Calculated properties

PBEsol gives PbFCl-type BaFI (uniaxial [100] strain of +1.6%, laterally clamped) an average nearest-neighbour interatomic distance of 2.961 angstrom, a shortest bond length from Ba to its first coordination sphere of 2.657 angstrom and a longest Ba–neighbour distance in the first coordination sphere of 2.690 angstrom.

PBEsol gives monoclinic strontium zinc tungstate (+1.5% [010] uniaxial strain) (remark: doubtful) a mh* (harmonic average over directions) of 0.832 m_0.

PW91 predicts that trigonal CdZnS₂ (P3m1, No. 156) has a conduction-band effective mass of 0.15 m_0.

B3LYP gives alpha-caesium lead triiodide (at p = 2 GPa) a calculated Eg of 2.0 eV.

r²SCAN predicts that orthorhombic Ag₅CdSn₂ (Pmm2, No. 25) has a formation enthalpy of 0.0 eV atom⁻¹.

PBE gives diamond (carbon) (-3% [001] uniaxial strain) an energy relative to the unstrained structure of 17.14 meV atom⁻¹ and an axial stress under uniaxial loading (tensile positive) of -31.33 GPa.

RPBE predicts that NiAs-type molybdenum mononitride (uniaxial [1-100] strain of +2%, laterally clamped) (remark: doubtful: the k-mesh, or the interpolation on it, may be too coarse) has a mean density of states in a window of roughly ±0.2 eV centred on EF of 0.489 states/eV per atom and an average vF of 6.641 10⁵ m/s.

r²SCAN predicts that hexagonal VPbS₂ (P6₃/mmc, No. 194) (-3% biaxial strain parallel to (11-20), zero out-of-plane strain) has an average nearest-neighbour interatomic distance of 2.442 angstrom, a shortest bond length from Pb to its first coordination sphere of 2.805 angstrom and a longest Pb–neighbour distance in the first coordination sphere of 3.277 angstrom.

rev-vdW-DF2 predicts that trigonal CSi₂ (P3m1, No. 156) (remark: doubtful: it includes the strain energy of another functional's geometry) has a formation enthalpy of 0.2 eV atom⁻¹.

r²SCAN predicts that monoclinic SrVN₂ (P2₁/c, No. 14) has a unit-cell edge length a of 6.284 angstrom, a unit cell dimension b of 7.359 angstrom, a c lattice constant of 5.675 angstrom, a mass density of 4.608 g/cc, an average nearest-neighbour interatomic distance of 2.011 angstrom and a lattice angle β of the conventional cell of 113.8 deg.

PBEsol gives AgIn4AuSn4 (C2) (+0.8% biaxial strain in the (010) plane) (remark: doubtful) a mean density of states in a window of roughly ±0.2 eV centred on EF of 0.461 states/eV per atom and an energy relative to the unstrained structure of 0.586 meV atom⁻¹.

HSE06@PBE gives AlB7N8 (P-6m2) (at 6 GPa) a calculated minimum direct band gap of 3.499 eV.

PET-OMat-S (machine-learned potential) predicts that tetragonal CsRbCa₂Cl₆ (P4/mmm, No. 123) has a lowest zone-center optical phonon frequency (negative if imaginary) of 13.95 1/cm.

SevenNet-0 (machine-learned potential) predicts that an ultrathin sheet of MoSSe (remark: without LO-TO splitting) has a maximum zone-center phonon frequency (no LO-TO splitting) of 422 1/cm.

PBE+D3(BJ) gives TiS2 (P-3m1) (on the lattice of SnS2) a Hill shear modulus of 15.03 GPa, a Young's modulus E in the Hill approximation of 29.30 GPa, an elastic modulus C11 of 75.26 GPa, an elastic modulus C12 of 1.54 GPa and an elastic modulus C13 of -4.95 GPa.

GW (G0W0 from PBE) predicts that SnSi3C4 (Pmm2) has a calculated minimum direct band gap of 1.958 eV.

PBE predicts that fcc copper has a bulk modulus B0 of 139 GPa. Measurements on Cu (Fm-3m) find a bulk modulus of 140 GPa (cold-drawn).

PET-MAD-S 1.6 (machine-learned potential) gives rhombohedral TiTaCAl (R3m, No. 160) (-1.5% [11-20] uniaxial strain) a volume of 14 Å³ per atom.

PBE+U predicts that CsCo2F7 (Cmmm) has a volume of 17 Å³ per atom.

r²SCAN predicts that hexagonal SiSn (P6₃/mmc, No. 194) has an elastic modulus C13 of 58.87 GPa, an elastic modulus C33 of 120.4 GPa, an elastic modulus C44 of 29.97 GPa, a Voigt-Reuss-Hill Poisson ratio ν_VRH of 0.327, a longitudinal sound velocity vl (polycrystalline) of 4.364 km/s and a transverse sound velocity vt of the polycrystalline aggregate of 2.212 km/s.

PBE gives monoclinic germanium(IV) oxide (Cc, No. 9) (under biaxial strain of +1.5% in the (001) plane) a longest Ge–neighbour distance in the first coordination sphere of 1.775 angstrom and a strain perpendicular to the (001) plane of -0.602 %.

PBE gives wurtzite GaAs (P63mc) a transverse sound velocity vt of the polycrystalline aggregate of 2.778 km/s and an elastic-constant Debye temperature TD of 318.0 K. In experiments on GaAs (F-43m), the transverse speed of sound is 3.35 km/s (300 K) and the Debye temperature is 350 K.

MS2 gives an ultrathin sheet of Hf₃ZrSSe₇ an EA of 5.1 eV.

HSE06 predicts that an ultrathin sheet of HgGeTe₂ (isotropic in-plane strain of +1.2%) (remark: doubtful) has an E_vac − E_VBM of 5.3 eV.

PBEsol gives 2H-copper aluminum dioxide (P6₃/mmc, No. 194) (+2.4% biaxial strain parallel to (0001), zero out-of-plane strain) an average nearest-neighbour interatomic distance of 1.884 angstrom, a shortest bond length from Cu to its first coordination sphere of 1.866 angstrom and a longest Cu–neighbour distance in the first coordination sphere of 1.866 angstrom.

PBEsol+D3(BJ)-ATM gives hexagonal AlCu (P-6m2, No. 187) (+2.4% biaxial strain parallel to (0001), zero out-of-plane strain) a lowest zone-center optical phonon frequency (negative if imaginary) of 180.0 1/cm.

PBEsol gives monoclinic CdZnSe₂ (Cm, No. 8) (under biaxial strain of -1.6% in the (001) plane) a conduction-band effective mass of 0.07 m_0.

r²SCAN gives trigonal Pt₃SSe₅ (P3m1, No. 156) a mean density of states in a window of roughly ±0.2 eV centred on EF of 0.151 states/eV per atom.

r²SCAN gives TiMoN (Imma) a volume of 12 Å³ per atom.

PBE gives GaAlSb2 (P3m1) a lowest zone-center optical phonon frequency (negative if imaginary) of 43.82 1/cm.

PBE+rVV10L gives a sheet of ZrTiS2Se2 (+2% uniaxial strain in its plane, at right angles to a shortest lattice vector) an electron work function of 5.5 eV.

SevenNet-l3i5 (machine-learned potential) predicts that HgZnSe2 (P3m1) (remark: without LO-TO splitting) has a maximum zone-center phonon frequency (no LO-TO splitting) of 186 1/cm.